| Compound | Method | Absolute value of the TS imaginary frequency [cm⁻¹] | Length of the C-H bond being cleaved at the first-order saddle point [Å] | Length of the P-C bond being cleaved at the first-order saddle point [Å] | Forming P-H bond length in the transition state [Å] |
|---|---|---|---|---|---|
| gas-phase reaction P(vinyl)3 → PH(vinyl)2 + C2H2 | PBE0-D3(BJ) | 941 | 1.854 | 1.748 | 1.499 |